Calculated properties

crystal & symmetry & theory & net magnetic moment [μB per atom] \\
\hline
Mn3FeNi2 & P4/mmm & GGA-PBEsol & 1.95 \\